With DFT-r2SCAN, we obtain for Bi2CuSnS5 in Cmc21 an E_f of -0.4 eV per atom. With DFT-r2SCAN, we obtain for tetragonal RuMnV2 in P4/mmm, No. 123 (remark: metallic, and in good metals electrons carry most of the heat) a bulk modulus divided by modulus of rigidity of 1.36, a longitudinal wave velocity of 5.72 km/s, a transverse wave speed cT of 3.49 km/s, a Debye velocity of 3.85 km/s, a Debye temperature of 484 K and a κL,min of 1.3 W/m·K. Calculations on monoclinic Au2PtSr2 in C2/m, No. 12 with DFT-r2SCAN yield an ε2^inter(0.5 eV) of 25, an ε2^inter(0.75 eV) of 30, an ε2^inter(1 eV) of 20, an ε2^inter(1.25 eV) of 12, an ε2^inter(1.5 eV) of 9.0 and an ε2^inter(2 eV) of 11. Calculations on orthorhombic SnPtPd3 in Pnma, No. 62 with DFT-r2SCAN yield a Re(ε) at 633 nm of -9.7 and an imaginary relative permittivity (2nk) at 633 nm of 24. With DFT-r2SCAN, we obtain for Mg2Ga5Al2 in P-1 a ⟨q_Bader⟩(Mg) of 1.50 e, a ⟨q_Bader⟩(Ga) of -0.87 e and a ⟨q_Bader⟩(Al) of 0.68 e. Calculations on Li4MgTeO6 in C2 with DFT-r2SCAN yield a calculated direct band gap with SOC of 4.56 eV. Calculations on monoclinic V2CrFeO8 in C2/m, No. 12 with r²SCAN+U yield a minimum V–O interatomic distance of 1.66 Å, a minimum Cr–O interatomic distance of 1.91 Å and a minimum Fe–O interatomic distance of 1.91 Å. With DFT-r2SCAN, we obtain for tetragonal Ga3IrRh2 in P4/mmm, No. 123 a minimum Rh–Ga interatomic distance of 2.60 Å and a minimum Ir–Ga interatomic distance of 2.62 Å. With DFT-r2SCAN, we obtain for orthorhombic RuZrB4 in Cmmm, No. 65 a Zr 4d PDOS per atom integrated over occupied states of 2.8, a Zr 4d-band center vs. EF (occupied states) of -4.19 eV, a Ru 4d PDOS per atom integrated over occupied states of 7.1, a Ru 4d-band center vs. EF (occupied states) of -3.78 eV, a B 2p PDOS per atom integrated over occupied states of 2.5 and a B 2p-band center vs. EF (occupied states) of -5.56 eV. Calculations on tetragonal Zn4NbSc5 in P4/mmm, No. 123 with DFT-r2SCAN yield a Sc 3d PDOS per atom integrated over occupied states of 2.1, a Sc 3d-band center vs. EF (occupied states) of -1.51 eV, a Nb 4d PDOS per atom integrated over occupied states of 4.4, a Nb 4d-band center vs. EF (occupied states) of -1.36 eV, a Zn 3d PDOS per atom integrated over occupied states of 9.9 and a Zn 3d-band center vs. EF (occupied states) of -7.26 eV. Calculations on monoclinic InAgCu3 in C2/m, No. 12 with DFT-r2SCAN yield an average QTAIM atomic volume of Cu of 13.0 Å3, an average QTAIM atomic volume of Ag of 17.3 Å3 and an average QTAIM atomic volume of In of 17.6 Å3. Calculations on monoclinic Hf2Se3S3 in Pm, No. 6 with r²SCAN+rVV10 yield a conduction-band effective mass at 2° from the a axis of 0.19 m₀, an electron effective mass along b of 3.8 m₀ and an electron effective mass in a direction tilted 2 degrees from the perpendicular to the ab plane of 5.4 m₀.